Simulation summary

r²SCAN and r²SCAN+rVV10 gives MgHgCd2S4 in I-42m a low-frequency dielectric constant of 10.0.
r²SCAN gives Ag2Ga2SeS3 in C2 a low-frequency dielectric constant of 9.5.
r²SCAN and HSE06 predicts that AgCrHfS4 in Imma has a low-frequency dielectric constant of 19.9.
r²SCAN gives RhNbO4 in I41md a low-frequency dielectric constant of 40.3.
r²SCAN and HSE06 predicts that Sr3IrO6 in R-3 has a low-frequency dielectric constant of 11.6.
r²SCAN predicts that Cu2Nb8O21 in C2/m has a low-frequency dielectric constant of 32.0.
r²SCAN predicts that Ba3PtAl10O20 in C2/m has a low-frequency dielectric constant of 9.9.
r²SCAN gives ZnSn2O5 in Cmcm a low-frequency dielectric constant of 12.9.